{"compound": "Mo", "space_group": "Im-3m", "system": "cobalt as a solute on the (110) face, surface: vicinal (5 4 -1), unreconstructed, step direction: [1-11], terrace width: 11.5 Å, line density: 1 Co per 8.1 Å of step, site: terrace center, top layer, substituting Mo", "method": "GGA-PBEsol", "Co site moment, m(Co) [μB]": 0.9}
{"compound": "amorphous InGaZnO4 of low density (5.24 g/cm³)", "system": "O atom (bonded to 2 In and 1 Ga at 1.82 to 2.14 Å), defect-free, quenched sample 3", "method": "LAK on r2SCAN geometries", "remark": "such values missed their lab check; a learned potential made the glass", "¹⁷O quadrupole coupling C_Q (eQV_zz/h) [MHz]": 4.39}
{"compound": "gas-phase dissociative ionization e⁻ + SnCl3(StBu) → SnCl2(StBu) + Cl⁺ + 2 e⁻", "method": "r2SCAN-D4//ωB97X-D3(BJ)", "remark": "not checked against measurements", "thermochemical threshold Eth(0 K) [eV]": 16.53}
{"compound": "antipolar Pbca Hf0.5Zr0.5O2 co-doped with 6.25% Al and 6.25% Ga on the cation sublattice and charge-compensated by 3.12% vacancies on the O sublattice", "system": "fully relaxed, single Hf14Zr14Al2Ga2O62 SQS", "method": "r2SCAN+rVV10", "average volume per cation [Å^3]": 32.67}
{"compound": "Pca2₁ ZrO2 with 3.12% Sr on cation sites, compensated by vacancies on 1.56% of O sites", "system": "unstressed, one Zr31SrO63 SQS, uniform polarization inversion, SA-type oxygen displacement across the cation planes, Pbcm structure on the path", "method": "GGA-PBEsol", "remark": "not checked against measurements", "polarization switching barrier [meV per formula unit]": 132.7, "energy of the switched state referenced to the as-built state, dopants staying on the same sites [meV per formula unit]": -0.1, "Ps along c (ΔP/2) [μC/cm²]": 64.6}
{"compound": "aqueous-phase Si–Cl scission of SiH3-Cl by the HF2⁻ ion", "system": "1 M etchant, 3 more waters treated explicitly, associative channel", "method": "LC-ωPBE-D3(BJ)/SMD//B3LYP-D4", "remark": "this method missed its lab check; the change with temperature is unreliable; rough, as its top isn't a saddle", "common logarithm of the transition-state theory (TST) rate per bond per second in 1 molar etchant at 80 °C": 8.0}
{"compound": "NiSi", "space_group": "Pnma", "system": "Na-on-Ni substitution (NaNi)", "method": "optB86b-vdW on r2SCAN geometries", "remark": "not checked against measurements", "dissolution energy of Na with elemental bulk Na and Ni as reference states [eV]": 4.09}
{"compound": "GaN", "system": "S–vacancy complex (SN–VN), charge 0, atom: S with 4 Ga at 2.26 to 2.40 Å, part of the defect", "method": "r2SCAN ΔSCF", "remark": "such values missed their lab check, which had only other elements", "S 2p BE shift referenced to the sulfur-on-nitrogen defect with charge +1 [eV]": -0.48, "initial-state contribution to the S 2p core-level shift relative to substitutional S on the N site in charge state +1 [eV]": -0.36, "S 2p XPS shift due to final-state effects (referenced to sulfur substituting for nitrogen in the +1 charge state) [eV]": -0.12}
{"compound": "monoclinic HfO2", "system": "C-on-O substitution (CO), O site in a shell of 3 Hf, mean radius 2.08 Å, charge states +2 and +1 with net moments of 0 μB and 1 μB respectively, the +2 state being metastable", "method": "r²SCAN", "remark": "one charge is never the lowest (negative U); the spin is unsure; a lower electronic state was found; the host also self-traps holes; such energies were too low in their lab check", "vertical luminescence energy for valence-band hole capture, initial defect charge +1 [eV]": 0.75, "vertical photoionisation energy for hole release from charge state +2 [eV]": 3.08}
{"compound": "Rh(111) with adsorbed CCHCHCHCC", "method": "rev-vdW-DF2", "shortest C-Rh distance (adsorbate C, surface Rh) [Å]": 1.96, "longest C-C bond length in the adsorbate [Å]": 1.41, "d(C–H) in the adsorbate [Å]": 1.09}
{"compound": "clean W(110) surface", "system": "tetrakis(ethylmethylamido)hafnium adsorbed on a full inhibitor layer of (dimethylamino)trimethylsilane (bound by SiMe3(NMe2) → SiC5H14N* + ½ H2; 2.0 per nm²), 1.48 nm² supercell", "method": "r2SCAN+rVV10", "shortest H···H distance between the molecule and an inhibitor [Å]": 2.19, "height of the precursor Hf atom above the topmost heavy atom of the undisturbed layer [Å]": 2.9, "Bader net charge of the adsorbate [e]": -0.01}
{"compound": "Ga2O3 (amorphous)", "system": "O atom (bonded to 4 Ga; to 3 Ga without the defect; 3.51 Å from the defect) at interstitial H (charge -1; as H on metal; nearest metals Ga at 1.6 Å, Ga at 2.3 Å, Ga at 2.6 Å, Ga at 2.7 Å and Ga at 3.1 Å)", "method": "r²SCAN", "remark": "such values missed their lab check; a learned potential made the glass; usually not the lowest form at this charge; includes a lasting rearrangement of the glass; the sign means little, as η is near 1", "¹⁷O quadrupole coupling C_Q (eQV_zz/h) [MHz]": -3.19, "quadrupole asymmetry parameter η": 0.95}
{"compound": "gaseous Ni(C2H4)(CO)3", "system": "name: tricarbonyl(ethylene)nickel", "method": "binary-encounter-Bethe (BEB) theory on Hartree-Fock orbitals with an ωB97M-V threshold", "remark": "not checked against measurements; its ionization threshold is unsure; Hartree-Fock's electronic state may differ from DFT's", "total ionization cross section at an incident electron energy of 8 eV [Å²]": 0.0200, "total ionization cross section at an incident electron energy of 10 eV [Å²]": 0.187, "total ionization cross section at an incident electron energy of 12 eV [Å²]": 0.505, "total ionization cross section at an incident electron energy of 15 eV [Å²]": 1.20, "total ionization cross section at an incident electron energy of 20 eV [Å²]": 3.22, "total ionization cross section at an incident electron energy of 30 eV [Å²]": 7.86}
{"compound": "zinc-blende SiGe", "space_group": "F-43m", "system": "Ga–H complex (Ga_Si–H_i), an ordered alloy, charge 0, Cs symmetry, local vibrational mode: the 3rd highest of 4 found about its light atoms, mostly of atoms other than the defect's H, in a phonon gap", "method": "r²SCAN", "fraction of the mode's kinetic energy on a Ga atom 1.69 Å from the defect's H atom": 0.50, "fraction of the mode's kinetic energy on a nearby Ge atom (larger contribution of 2 such atoms)": 0.18, "mode kinetic energy fraction on the smaller contributor of 2 nearby Ge atoms": 0.18, "fraction of the mode's kinetic energy localized on the defect's H atom": 0.04}
{"compound": "YAG (Y3Al5O12)", "space_group": "Ia-3d", "system": "interstitial B", "method": "DD-RSH-CAM", "remark": "a lower state may be missing; a further charge may be stable; this method missed its lab check", "most positive stable charge [e]": 3, "q_min (lowest stable charge state) [e]": -1}
{"compound": "O interstitial in amorphous In-Ga-Zn-O (In:Ga:Zn = 3:1:1)", "system": "site with a peroxide local minimum at q = 0, O–cation distances 2.19 Å (In) and 2.25 Å (In) at one end, 2.05 Å (Zn) and 2.23 Å (In) at the other", "method": "HISS", "remark": "a learned potential made the glass; not checked against measurements, and a related check on crystals missed; a single hole may be bound too weakly; one site in one model", "(0/-) defect level below the bottom of the conduction band [eV]": 0.60, "(0/-) defect level above the top of the valence band [eV]": 2.48}